Calculated properties

r2SCAN+rVV10 gives antipolar orthorhombic Pbca HfO2 with cation fractions of 3.12% magnesium and 6.25% niobium (stress-free, one quasi-random Hf29Nb2MgO64 cell) a mean Bader charge of Nb of 2.88 e, a mean Bader charge of Hf of 2.73 e, a mean Bader charge of Mg of 1.78 e and a mean Bader charge of O of -1.35 e.